First-principles data

According to rev-vdW-DF2, tetragonal Ni5SiAs in P4/mmm has a density of states within about 0.4 eV of the Fermi energy of 0.527 states/eV per atom. At the SCAN+rVV10 level, the point defect F_O in trigonal LaIrSbO6 in P312 (substitution level 1/18) shows a density of states within about 0.4 eV of the Fermi energy of 0.238 states/eV per atom, a spin polarization near the Fermi level of -59.46 %, a net magnetic moment of the simulation cell (spin only) of 2 μB and a highest spin moment of any atom of 0.527 μB. According to r2SCAN+SOC, the point defect Vac_La^× in tetragonal LaRu2GeSi in I4mm (25 atoms per supercell) has a density of states within about 0.4 eV of the Fermi energy of 0.468 states/eV per atom. According to r²SCAN, orthorhombic Ca2Pt3AlSi4 in C222 has a density of states within about 0.4 eV of the Fermi energy of 0.333 states/eV per atom. At the PBEsol level, the point defect Al_As in orthorhombic MgRuAs in Pnma (substitution level 1/8) shows a density of states within about 0.4 eV of the Fermi energy of 0.438 states/eV per atom. At the PBEsol level, Hf4NbMoC2N4 in P1 shows a density of states within about 0.4 eV of the Fermi energy of 0.361 states/eV per atom and an energy relative to the composition-weighted average of Hf4NbMoN6 and Hf4NbMoC6 in their Amm2 forms of -9.867 meV per atom. According to r²SCAN, TiCo2Al5 in I4/mmm has a density of states within about 0.4 eV of the Fermi energy of 0.432 states/eV per atom. At the r²SCAN level, rhombohedral palladium trifluoride in R-3c shows a density of states within about 0.4 eV of the Fermi energy of 0.497 states/eV per atom. According to r2SCAN+SOC, the point defect Zn_Al in tetragonal HfAlC2 in P4/mmm (substitution level 1/8) has a density of states within about 0.4 eV of the Fermi energy of 0.494 states/eV per atom. According to r²SCAN, orthorhombic RuCu6Ni2 in Immm has a density of states within about 0.4 eV of the Fermi energy of 0.738 states/eV per atom, a spin polarization near the Fermi level of -43.29 %, a Hill-averaged shear modulus GH of 61.10 GPa, a Hill Young's modulus EH of 164.9 GPa, a highest spin moment of any atom of 1.314 μB and an energy relative to the composition-weighted average of RuNi8 and RuCu8 in their I4/mmm forms of 42.31 meV per atom. At the PBEsol level, Au substituting for Hg in ThHg3 in P63/mmc (1 in 18) shows a density of states within about 0.4 eV of the Fermi energy of 0.617 states/eV per atom. At the HSE12s level, La2GaAl4Si in Amm2 (remark: doubtful) shows a density of states within about 0.4 eV of the Fermi energy of 0.229 states/eV per atom and an energy relative to the composition-weighted average of La2GaAl5 and La2GaSi5 in their Amm2 forms of -32.57 meV per atom.